{"formula": "Zr₆GeSb₂", "sg": "#190", "xc": "r²SCAN", "remark": "doubtful: a label or description may not fit the structure that was computed", "relative energy vs. the P-62m ordering with 50% heteroatomic pairs [meV per atom]": 84.30}
{"formula": "Hf₆GeAs₂", "sg": "#174", "xc": "PET-MAD-S 1.6 (machine-learned potential)", "relative energy vs. the P-62m ordering with 50% heteroatomic pairs [meV per atom]": 0.222}